Computed values

formula & symmetry & method & result \\
\hline
hexagonal ZnS (10-10) [4H polytype]/tetragonal SrS2 (100) junction & - & r2SCAN+rVV10 with HSE06 band edges & valence band offset (ZnS relative to SrS2) -1.37 eV; conduction band offset (ZnS relative to SrS2) -0.307 eV \\
LiCu3 (112) & I4/mmm, No. 139 & DFT (r2SCAN) & vacuum work function 4.02 eV \\
Cu (001) on top of Ta2C (01−11) & - & r2SCAN+rVV10 & work of separation W_sep 3.41 J/m²; work of adhesion (lesser of the work of separation and twice the metal surface energy) 3.41 J/m²; wetting angle θ 46.4 °; interfacial distance 1.99 Å \\
TiN (001) on top of BeAl2O4 (100) & - & r2SCAN+rVV10 & interfacial distance 2.06 Å \\